We ran SevenNet-l3i5 (machine-learned potential) on Ag2CaBaSeTeF2 [Imm2, #44] and found that its formation energy from the elements is -1.98 eV/atom.
When In3Bi3S8 [R-3m] is calculated with v2-sregTM, the calculated E_gap is 0.00 eV.